According to PBEsol ΔSCF on r2SCAN+rVV10 geometries, a surface N atom (bonded to 2 H and Si, and to Zr of the adsorbate; donating 2 H bonds to N; 0.8 Å below the adsorbate-free surface's top heavy atom) beside intact adsorbed Zr(NMe2)4 on a-Si3N4 with 4.3 NH2 sites and 4.3 NH sites per nm² of surface (0.86 nm⁻² coverage) (remark: its lab check passed, but had no case like this; one small patch, and a learned potential made the glass; the surface is metastable, as it has a lower form; partly dissociated, with a bond stretched by over 18%; a bond of the surface opens) has a BE(N 1s) relative to E_vac of the surface prior to adsorption (single-line experimental calibration) of 402.33 eV and a N 1s binding energy shift relative to the substrate peak of 1.16 eV.